First-principles data

MgRh6Al5 (Immm); DFT-r2SCAN; ε1 at 633 nm 0.85; imaginary permittivity ε″ at 633 nm 18
CDyRh3 (Pm-3m, cubic); DFT-r2SCAN; ε1 at 633 nm 16; imaginary permittivity ε″ at 633 nm 21
Mg5Ni9P7 (P-6, hexagonal); DFT-r2SCAN; ε1 at 633 nm -0.24; imaginary permittivity ε″ at 633 nm 12
CoSc2Zn3 (R-3m, rhombohedral); DFT-r2SCAN; ε1 at 633 nm -8.4; imaginary permittivity ε″ at 633 nm 19